HSE predicts that a pair made of carbon replacing oxygen and hafnium replacing zirconium (C<sub>O</sub>–Hf<sub>Zr</sub>) in baddeleyite (zirconia) (charge -1, spin 1/2, on the O site with 4 Zr at a mean 2.21 Å, about C1 symmetry, nucleus: Zr with 6 O at 2.06 to 2.33 Å and 1 C at 2.19 Å, 2.19 Å from the atom with the most spin) (remark: this charge is never the stable one; the isotropic part is numerically unsure by about 3 MHz; the isotropic part lacks core polarization) has a ⁹¹Zr hyperfine interaction tensor eigenvalue closest to zero of -27.6 MHz, an A(⁹¹Zr) principal value (middle in magnitude) of -30.4 MHz and a largest-magnitude principal value of the ⁹¹Zr hyperfine tensor of -50.6 MHz.
HSE gives a pair made of aluminum replacing hafnium and yttrium replacing zirconium (Al<sub>Hf</sub>–Y<sub>Zr</sub>) in ordered Hf<sub>0.5</sub>Zr<sub>0.5</sub>O<sub>2</sub> (space group Pc) (polar orthorhombic phase, Hf and Zr in alternate (001) planes, charge -1, spin 1/2, about C1 symmetry, nucleus: Zr with 7 O at 2.00 to 2.31 Å, 3.2 Å from the atom with the most spin) (remark: this charge is never the stable one; the isotropic part is numerically unsure by about 3 MHz; the isotropic part lacks core polarization) a ⁹¹Zr hyperfine interaction tensor eigenvalue closest to zero of 1.47 MHz, an A(⁹¹Zr) principal value (middle in magnitude) of 1.67 MHz and a largest-magnitude principal value of the ⁹¹Zr hyperfine tensor of 1.73 MHz.
HSE gives F on O's site next to P on Si's site in ZrSiO4 (space group I41/amd) (charge -1, spin 1/2, about C1 symmetry, nucleus: Zr with 1 F at 2.10 Å and 7 O at 2.17 to 2.33 Å, 3.47 Å from the atom with the most spin) (remark: hardly checked against measurements for such a metal; this charge is never the stable one; much of the isotropic part may be the PAW potential's error; the isotropic part is numerically unsure by about 3 MHz; the orbital term is left out, and may be large; the isotropic part lacks core polarization) a ⁹¹Zr hyperfine interaction tensor eigenvalue closest to zero of 19.0 MHz, an A(⁹¹Zr) principal value (middle in magnitude) of 42.7 MHz and a largest-magnitude principal value of the ⁹¹Zr hyperfine tensor of 48.1 MHz.
HSE predicts that Zr on Ga's site in zinc-blende GaP (space group F-43m) (charge -1, spin 1, about Td symmetry, nucleus: Zr with 4 P at 2.51 to 2.52 Å, part of the defect and with the most spin) (remark: hardly checked against measurements for such a metal; much of the isotropic part may be the PAW potential's error; the isotropic part is numerically unsure by about 3 MHz; the orbital term is left out, and may be large; the isotropic part lacks core polarization) has a ⁹¹Zr hyperfine interaction tensor eigenvalue closest to zero of 44.1 MHz, an A(⁹¹Zr) principal value (middle in magnitude) of 44.1 MHz and a largest-magnitude principal value of the ⁹¹Zr hyperfine tensor of 44.1 MHz.
HSE gives a pair made of zirconium replacing hafnium and zirconium replacing hafnium (Zr<sub>Hf</sub>–Zr<sub>Hf</sub>) in baddeleyite-type hafnium oxide (charge -1, spin 1/2, about C1 symmetry, nucleus: Zr with 7 O at 2.09 to 2.30 Å, part of the defect and with the most spin) (remark: hardly checked against measurements for such a metal; much of the isotropic part may be the PAW potential's error; the isotropic part is numerically unsure by about 3 MHz; the orbital term is left out, and may be large; the isotropic part lacks core polarization) a ⁹¹Zr hyperfine interaction tensor eigenvalue closest to zero of 40.2 MHz, an A(⁹¹Zr) principal value (middle in magnitude) of 65.4 MHz and a largest-magnitude principal value of the ⁹¹Zr hyperfine tensor of 78.3 MHz.
HSE gives F on O's site next to Zr on La's site in hexagonal La2O3 (space group P-3m1) (charge -1, spin 1/2, on the O site with 6 La at a mean 2.73 Å, about C1 symmetry, nucleus: Zr with 5 O at 2.05 to 2.20 Å, part of the defect, 4.22 Å from the atom with the most spin) (remark: the cell is far too small for this state; the isotropic part is numerically unsure by about 3 MHz; the isotropic part lacks core polarization) a ⁹¹Zr hyperfine interaction tensor eigenvalue closest to zero of -0.55 MHz, an A(⁹¹Zr) principal value (middle in magnitude) of 2.41 MHz and a largest-magnitude principal value of the ⁹¹Zr hyperfine tensor of 2.78 MHz.